With PBEsol, we obtain for intermetallic Ti6GaPb (space group P-6m2, hexagonal) (+3% uniaxial strain along [11-20]) a density of states within about 0.2 eV of the Fermi level of 1.009 states/eV per atom.
With PW91, we obtain for RhGe (rhodium germanide) (space group Pm-3m, cubic) (+6.75% shear strain between [110] and [001]) a density of states within about 0.2 eV of the Fermi level of 1.196 states/eV per atom, a mean Fermi velocity of 3.345 10⁵ m/s, an energy relative to the unstrained cell of 7.447 meV/atom and a shear stress of 2.559 GPa.
With PBE, we obtain for Ti2SiGe (space group Pmmm) a density of states within about 0.2 eV of the Fermi level of 0.610 states/eV per atom and a mean Fermi velocity of 3.622 10⁵ m/s.
With PBE, we obtain for PbSb (lead antimonide) (space group Fm-3m, cubic) (on the lattice of PbBi) (remark: doubtful: the k-mesh, or the interpolation on it, may be too coarse) a density of states within about 0.2 eV of the Fermi level of 0.842 states/eV per atom and a mean Fermi velocity of 10.47 10⁵ m/s.
Calculations on Pb2NbSnO6 (space group P4/mmm) with PBEsol yield a density of states within about 0.2 eV of the Fermi level of 0.352 states/eV per atom.
With r2SCAN+rVV10, we obtain for In3AsSb2 (space group I4/mmm, tetragonal) (-4.5% biaxial strain in the (001) plane) (remark: doubtful: the k-mesh, or the interpolation on it, may be too coarse) a density of states within about 0.2 eV of the Fermi level of 0.507 states/eV per atom.
Calculations on intermetallic TaVRe (space group Imma, orthorhombic) with PBEsol yield a density of states within about 0.2 eV of the Fermi level of 0.889 states/eV per atom.
With rev-vdW-DF2, we obtain for hexagonal Co2Ge (at 20 GPa) a density of states within about 0.2 eV of the Fermi level of 0.949 states/eV per atom.
Calculations on Sn2CGe (space group P3m1, trigonal) with LDA yield a density of states within about 0.2 eV of the Fermi level of 0.246 states/eV per atom.
With PBEsol, we obtain for Ag (space group Im-3m, cubic) (remark: doubtful) a density of states within about 0.2 eV of the Fermi level of 0.280 states/eV per atom.
Calculations on a sheet of SnReS4 with PBEsol+SOC yield a density of states within about 0.2 eV of the Fermi level of 0.174 states/eV per atom.
With PBE, we obtain for a sheet of Sn2VSe6 (+3% biaxial strain in its plane) a density of states within about 0.2 eV of the Fermi level of 0.515 states/eV per atom, a spin polarisation near the Fermi level of 52.66 %, a largest spin moment on one atom of 0.984 μB, an energy relative to the unstrained cell of 13.85 meV/atom and a mean in-plane stress, positive in tension of 1.801 N/m.
With PBE, we obtain for intermetallic Pt2Cu3Al5 (space group P4/mmm, tetragonal) (+0.75% biaxial strain in the (001) plane) (remark: doubtful) a density of states within about 0.2 eV of the Fermi level of 0.318 states/eV per atom.
With PBE+D3(BJ), we obtain for P (space group Cmce, orthorhombic) a density of states within about 0.2 eV of the Fermi level of 0.048 states/eV per atom.
With PBEsol, we obtain for intermetallic FeCoNi (space group I4mm, tetragonal) (+1% biaxial strain in the (100) plane) a density of states within about 0.2 eV of the Fermi level of 1.138 states/eV per atom, a mean Fermi velocity of 2.564 10⁵ m/s, a spin polarisation near the Fermi level of -68.60 % and a largest spin moment on one atom of 2.588 μB.
With PBEsol, we obtain for intermetallic SrCaHg4Bi4 (space group P2/m, monoclinic) (on the lattice of SrCaCd4Bi4) (remark: doubtful) a density of states within about 0.2 eV of the Fermi level of 0.151 states/eV per atom.
With WC, we obtain for intermetallic Pd2Au3Ag (space group C2/m, monoclinic) a density of states within about 0.2 eV of the Fermi level of 0.352 states/eV per atom.
With PBEsol, we obtain for TaSiC2 (space group P63mc, hexagonal) a density of states within about 0.2 eV of the Fermi level of 0.340 states/eV per atom.
With PBE, we obtain for FePtNi6 (space group Pmm2) (-1.5% biaxial strain in the (001) plane) a density of states within about 0.2 eV of the Fermi level of 1.267 states/eV per atom, a spin polarisation near the Fermi level of -71.56 %, a largest spin moment on one atom of 2.915 μB, an energy relative to the unstrained cell of 5.267 meV/atom and a mean in-plane stress, positive in tension of -4.944 GPa.
Calculations on NbN (niobium nitride) (space group Fm-3m, cubic) with rev-vdW-DF2 yield a density of states within about 0.2 eV of the Fermi level of 0.497 states/eV per atom.
Calculations on intermetallic Mo4RuCo (space group R-3m, rhombohedral) (at 3 GPa) with LDA yield a density of states within about 0.2 eV of the Fermi level of 1.331 states/eV per atom.
With PBE, we obtain for an ultrathin sheet of V3GeSe8 (+2.4% biaxial strain in its plane) (remark: doubtful) a density of states within about 0.2 eV of the Fermi level of 0.565 states/eV per atom and a spin polarisation near the Fermi level of 17.21 %.
Calculations on TiMoPt3Co3 (space group P-4m2) with PBEsol yield a density of states within about 0.2 eV of the Fermi level of 0.750 states/eV per atom, a spin polarisation near the Fermi level of -17.49 % and a largest spin moment on one atom of 0.751 μB.
With LDA, we obtain for intermetallic CoCu (space group Cmmm, orthorhombic) a density of states within about 0.2 eV of the Fermi level of 1.147 states/eV per atom, a mean Fermi velocity of 2.871 10⁵ m/s, a spin polarisation near the Fermi level of -63.70 % and a largest spin moment on one atom of 1.377 μB.